Calculations on triclinic Ca3Cd(TeO3)4 in P-1 with DFT-r2SCAN yield a volume of 14.9 Å³ per atom.